DFT results

* trigonal KTi2O3 (space group P-3m1): PBEsol compression modulus 151 GPa
* tetragonal CaPr2Y2Pt2Bi (space group I-42m): r2SCAN compression modulus 58 GPa
* orthorhombic ReGaSi (space group Fdd2): r2SCAN+rVV10 compression modulus 230 GPa
* orthorhombic Zr7N8 (space group Fmm2): r2SCAN compression modulus 225 GPa
* rhombohedral Ga2AlS4 (space group R-3m): r2SCAN+rVV10 compression modulus 40 GPa
* TmV17B36 (space group P6/mmm): PBEsol compression modulus 292 GPa
* In2Te2Se (space group Imm2): r2SCAN+rVV10 compression modulus 25 GPa
* triclinic ZnIn14TcO24 (space group P-1): r2SCAN compression modulus 169 GPa
* triclinic Ag7MnGaSn3Te4Se8 (space group P1): r2SCAN+rVV10 compression modulus 29 GPa
* RuSbAs (space group Pmn21): r2SCAN+rVV10 compression modulus 147 GPa
* tetragonal Li8MgNi (space group P4mm): r2SCAN compression modulus 18 GPa
* ScTaO4 (space group I-4m2): r2SCAN compression modulus 182 GPa
* Ag2MgHfO4 (space group C2/c): r2SCAN compression modulus 125 GPa
* triclinic Mg15Ti16RuO48 (space group P1): r2SCAN compression modulus 180 GPa
* Sc2Hf3C2N3 (space group I4/mmm): r2SCAN compression modulus 239 GPa
* ReSb5O12(SO4)4 (space group R3): r2SCAN+rVV10 compression modulus 52 GPa
* monoclinic tin(II) sulfide (SnS) (space group P2/c): r2SCAN+rVV10 compression modulus 27 GPa; vs experiment: SnS (gamma): bulk modulus 86 GPa
* monoclinic GaAlP12N22 (space group Pm): r2SCAN+rVV10 compression modulus 181 GPa
* triclinic NaNi2Al2SbSi2O12 (space group P-1): r2SCAN+U compression modulus 62 GPa
* Zn2ScTe4 (space group P-3m1): r2SCAN+rVV10 compression modulus 39 GPa
* tetragonal MgTiON (space group P4/nmm): r2SCAN compression modulus 217 GPa
* cubic MoFeSi (space group F-43m): r2SCAN compression modulus 235 GPa
* CsZr2(AsO4)3 (space group P213): r2SCAN compression modulus 73 GPa
* trigonal Mg2ZrN2 (space group P-3m1): r2SCAN+rVV10 compression modulus 121 GPa
* trigonal CsTh2As3 (space group P-3m1): r2SCAN+rVV10 compression modulus 51 GPa
* monoclinic Ac2Si2S7 (space group Pc): r2SCAN compression modulus 44 GPa
* tetragonal KLa2Au4 (space group I4/mmm): PBEsol compression modulus 37 GPa
* orthorhombic Ba3PbO (space group Imma): r2SCAN+rVV10 compression modulus 41 GPa
* NiAu3 (space group P4/mmm): r2SCAN compression modulus 162 GPa
* cubic Ra7Ba25O32 (space group Pm-3m): LDA compression modulus 84 GPa
* tetragonal Ta2WRe4Al (space group I4/mmm): r2SCAN compression modulus 296 GPa
* tetragonal MgScAlSe4 (space group P4_122): r2SCAN compression modulus 69 GPa